Simulation summary

Q: What does r2SCAN meta-GGA give for the complex formed by Ga substituting for Si and vanadium substituting for Si in 4H-carborundum (lowest-energy structure taken separately for each charge) (remark: not checked against measurements)?
A: The relaxation volume ΔV_rel of the 0 charge state is 6.2 Å³, the slope of the defect formation energy versus biaxial strain in the (001) plane (tensile positive) for charge state 0 is -198 meV/%, the dE_f/dε for uniaxial stress ∥ [100] (ε > 0 in tension, q = 0, min. over orientations) is -86 meV/% and the dE_f/dε for uniaxial stress ∥ [100] (ε > 0 in tension, q = 0, max. over orientations) is -76 meV/%.

Q: What does HSE06 hybrid DFT give for interstitial Zn (Zn_{i}) in GaAs (gallium monoarsenide) (at the lowest point of the migration energy curve) (remark: a rival form or path lies close; the same calculation in r2SCAN missed its lab check)?
A: The relaxation volume ΔV_rel of the 0 charge state is 18.5 Å³.

Task: estimate the GGA-PBEsol result for a P–vacancy defect pair (P_{N}–V_{N}) in theta-tantalum(III) nitride (at the lowest point of the migration energy curve) (remark: a rival form or path lies close; a doubtful electronic state; not checked against measurements).
Answer: Ω_rel 10.1 Å³

Q: What does DD-r2SCAN give for a Ga–Ti defect pair (Ga_{Hf}–Ti_{Hf}) in ordered Hf0.5Zr0.5O2 (Pc) (ordered alloy, ground-state structure in each charge state) (remark: not checked against measurements)?
A: The V_rel (q = -1, EF = VBM) is -2.6 Å³, the relaxation volume ΔV_rel of the -1 charge state, Fermi energy at the conduction band edge is -4.8 Å³, the ∂E^f/∂ε_biax, (001) plane, tensile ε > 0, q = -1, EF = VBM is 29 meV/% and the strain derivative of the defect formation energy under uniaxial tension along [100], charge state -1, Fermi level at the VBM is -17 meV/%.

Task: estimate the GGA-PBEsol result for the Sn–vacancy pair (Sn_{Ag}–V_{Ag}) in Ag (metallic silver) (at the lowest point of the migration energy curve) (remark: a rival form or path lies close; this method missed its lab check).
Answer: Ω_rel -0.3 Å³

Task: estimate the r2SCAN meta-GGA result for B on Si's site next to Ga on Si's site in alpha-quartz SiO2 (P3221) (in its lowest form at each charge) (remark: the pair may not be bound; not checked against measurements).
Answer: V_rel (q = -2, EF = VBM) -5.0 Å³, relaxation volume ΔV_rel of the -2 charge state, Fermi energy at the conduction band edge -34.8 Å³, ∂E^f/∂ε_biax, (001) plane, tensile ε > 0, q = -2, EF = VBM 0 meV/%, strain derivative of the defect formation energy for uniaxial stress along [100] (tensile strain positive), charge state -2, EF at the VBM, minimum over defect orientations -22 meV/% and upper limit over orientations of the formation energy vs. tensile strain slope, uniaxial stress along [100], charge -2, Fermi energy at the valence band edge 24 meV/%

Q: What does r2SCAN meta-GGA give for a Ga–vacancy defect pair (Ga_{Al}–V_{O}) in theta-aluminum(III) oxide (lowest-energy structure taken separately for each charge) (remark: not checked against measurements)?
A: The V_rel (q = -2, EF = VBM) is 9.6 Å³, the relaxation volume ΔV_rel of the -2 charge state, Fermi energy at the conduction band edge is -4.8 Å³, the ∂E^f/∂ε_biax, (001) plane, tensile ε > 0, q = -2, EF = VBM is -139 meV/% and the strain derivative of the defect formation energy under uniaxial tension along [100], charge state -2, Fermi level at the VBM is -41 meV/%.

Task: estimate the HSE06 hybrid DFT result for Li on Ga's site next to interstitial Li in wurtzite GaN (P63mc) (in its lowest form at each charge) (remark: not checked against measurements).
Answer: V_rel (q = +1, EF = VBM) 7.3 Å³, relaxation volume ΔV_rel of the +1 charge state, Fermi energy at the conduction band edge 13.4 Å³, ∂E^f/∂ε_biax, (001) plane, tensile ε > 0, q = +1, EF = VBM -185 meV/%, strain derivative of the defect formation energy for uniaxial stress along [100] (tensile strain positive), charge state +1, EF at the VBM, minimum over defect orientations -67 meV/% and upper limit over orientations of the formation energy vs. tensile strain slope, uniaxial stress along [100], charge +1, Fermi energy at the valence band edge -61 meV/%